Simulation summary

Formula  Symmetry  Case  Method  Remark  Result
(100) NiSn4 surface  No. 125  d_slab = 6.3 Å  HSE03  doubtful  work function 4.30 eV
Y3Rh2NiIn3  No. 157  Lu atom occupying an Y lattice site (Lu_Y), 1 of 9 replaced  PBEsol  -  substitution energy E_sub 0.10 eV
(110) ScAg8 surface  No. 139  d_slab = 12.2 Å  r2SCAN+SOC  -  electronic DOS in a window of about ±0.2 eV centered on the Fermi energy 0.452 states/eV per atom
Ba4Ag2Ga  No. 166  neutral Ag vacancy (V_Ag), 28-atom simulation cell  HSE06  -  electronic DOS in a window of about ±0.4 eV centered on the Fermi energy 0.678 states/eV per atom
Pt3Al  No. 140  Co atom occupying an Al lattice site (Co_Al), 1 of 8 replaced  r2SCAN  -  substitution energy E_sub 2.87 eV
ordered InP0.875Sb0.125  No. 160  neutral In vacancy (V_In) (site 1 of 8), 48-atom simulation cell  CAM-B3LYP  doubtful  theoretical highest occupied to lowest unoccupied eigenvalue gap 0.000 eV; total spin magnetic moment of the cell 1 μB
Cs3FeBr5  No. 140  Ga atom occupying a Fe lattice site (Ga_Fe), 1 of 4 replaced  SOGGA  -  total spin magnetic moment of the cell 11 μB; highest spin moment of any atom 3.234 μB
(10-10) RuAl6Si2 surface  No. 189  d_slab = 17.5 Å  r2SCAN  -  work function 3.88 eV
Ru4NiAl5  P4/mmm  Fe substituting for Ni, 1 in 4  PBEsol  doubtful  total spin magnetic moment of the cell 0.951 μB
Y2Mn2Ga2B  No. 12  -  r2SCAN  -  bulk elastic modulus 117 GPa
(110) Ni4AgAl5 surface  No. 123  d_slab = 8.1 Å  HSE06  -  work function 4.71 eV
ordered Sn0.1Ge0.3Si0.6  No. 160  As atom occupying a Si lattice site (As_Si) (site 6 of 6), 1 of 42 replaced  HSE06  doubtful: it includes the strain energy of another functional's geometry  substitution energy E_sub 0.73 eV